Q: What does rev-vdW-DF2 give for the band of the rock of CH3 bonded to N (mixed with the antisymmetric N-C stretch of CH3 bonded to N; the 3rd highest in wavenumber of 4 such; 2 modes per cell) at the reacting site after the step SiMe3(NMe2) → SiMe3* + NMe2* on O/Mo(110) (2×1), 0.5 ML in threefold hollow sites (1.1 nm² cell) (remark: such values missed their lab check in r2SCAN+rVV10; the product may have lower forms)?
A: The intensity-weighted average harmonic wavenumber is 1068 1/cm.

Q: What does rev-vdW-DF2 give for the band of the O-H stretch of OH bonded to Hf and Si (one mode per cell) at the reacting site before the step Hf-O-H* + SiH(NMe2)3 → Hf-O-SiH(NMe2)2* + HNMe2 (earlier: HfCl4 binds at O-H and loses Cl as HCl, then H2O replaces the grafted group's Cl with OH, releasing HCl (three times)) on α-cristobalite SiO2(101) with 4.9 single silanols per nm² (1.6 nm² cell) (remark: such values missed their lab check in r2SCAN+rVV10)?
A: The band position (harmonic approximation) is 3574 1/cm.

Task: estimate the PBEsol result for the band of the bend of OH bonded to Ga and In (the lower in wavenumber of 2 such; one mode per cell) at the reacting site after the step O-H* + TiCl4 → O-TiCl3* + HCl on a-InGaZnO$_{4}$ surface at a coverage of 6.9 OH/nm² (1.2 nm² cell) (remark: such values missed their lab check in r2SCAN+rVV10; one small patch, and a learned potential made the glass; the product may have lower forms).
Answer: band position (harmonic approximation) 598 1/cm

Task: estimate the RPBE at r2SCAN's lattice result for Si$_{Hf}$-W$_{Hf}$ in ordered Hf$_{0.5}$Zr$_{0.5}$O$_{2}$ (Pc) (polar orthorhombic phase, Hf and Zr in alternate (001) planes, charge +2, C1 symmetry, local vibrational mode: the 3rd highest of 3 found about its light atoms) (remark: its lab check passed, but had no case like this; may lie within the host's longitudinal optical band).
Answer: harmonic mode frequency ω (96-site supercell, Brillouin zone sampled at one point) 806 1/cm

Q: What does r2SCAN+rVV10 give for a gain peak (mostly the C-O stretch of CO bonded to Mo; the highest in wavenumber of 3 such) in the infrared difference spectrum (after less before, reacting groups only, field normal to the surface, 20 cm-1 line width) of the step Mo(CO)6 → Mo(CO)5* + CO* on bare Cu(111) surface (0.9 nm² cell) (remark: such values missed their lab check in r2SCAN+rVV10; the product may have lower forms)?
A: The band position (harmonic approximation) is 2106 1/cm.

Task: estimate the r2SCAN+rVV10 result for the band of the bend of SH bonded to Hf and Zn (the 2nd highest in wavenumber of 4 such; one mode per cell) at the reacting site after the step S-H* + HfCl4 → S-HfCl3* + HCl on zinc-blende ZnS(110) with 1 ML of H$_{2}$S (one per surface Zn), one-third dissociated into SH and H (1.2 nm² cell) (remark: the product may have lower forms).
Answer: band position (harmonic approximation) 618 1/cm and harmonic frequency with H replaced by D 453 1/cm

Q: What does rev-vdW-DF2 give for the band of the antisymmetric Mo-Cl stretch of Cl bonded to Mo (mixed with the motion of the slab's own bonds; 2 modes per cell) at the reacting site after the step Si-H* + MoOCl4 → Si-MoOCl3* + HCl on Si(100)-(2×1) with the dangling bond of each dimer atom saturated by H (1.2 nm² cell) (remark: the product may have lower forms; less sure, as it couples to atoms that were held)?
A: The intensity-weighted average harmonic wavenumber is 370 1/cm.

Q: What does PBEsol give for the band of the Al-O stretch of OH bonded to two Al and Hf (the higher in wavenumber of 2 such; one mode per cell) at the reacting site after the step O-H* + O-HfCl3* → (O)2HfCl2* + HCl (earlier: HfCl4 binds at O-H and loses Cl as HCl) on (0001)-oriented α-Al$_{2}$O$_{3}$ with a hydroxylated surface (15.3 bridging OH sites/nm²) (1.4 nm² cell) (remark: such values missed their lab check in r2SCAN+rVV10; the product may have lower forms; less sure, as it couples to atoms that were held)?
A: The band position (harmonic approximation) is 676 1/cm.

Task: estimate the rev-vdW-DF2 result for the band of the Si-C stretch of CH3 bonded to two Si (one mode per cell) at the reacting site after the step SiMe3(NMe2) → SiMe3* + NMe2* on bare β-Si3N4(0001) (1.5 nm² cell) (remark: such values missed their lab check in r2SCAN+rVV10; the product may have lower forms; less sure, as it couples to atoms that were held).
Answer: band position (harmonic approximation) 610 1/cm

Task: estimate the rev-vdW-DF2 result for the band of the wag of CH2 bonded to two C (2 modes per cell) at the reacting site after the step Ru(EtCp)2 → C14H17Ru* + H* (Ru(EtCp)2 dissociates at a C-H bond of an ethyl's CH3) on bare Ir(111) surface (1.0 nm² cell) (remark: such values missed their lab check in r2SCAN+rVV10; the product may have lower forms).
Answer: intensity-weighted average harmonic wavenumber 1276 1/cm

Q: What does RPBE at r2SCAN's lattice give for F$_{O}$-H$_{i}$ in α-tin monoxide (charge 0, C2 but nearly C2v symmetry, local vibrational mode: the 3rd highest of 3)?
A: The harmonic wavenumber ν̃ is 611 1/cm.

Q: What does rev-vdW-DF2 give for the band of the rock of CH3 bonded to In (the higher in wavenumber of 2 such; one mode per cell) at the reacting site after the step InMe3 → InMe2* + Me* on bare Ru(0001) surface (1.0 nm² cell) (remark: such values missed their lab check in r2SCAN+rVV10; the product may have lower forms)?
A: The band position (harmonic approximation) is 703 1/cm.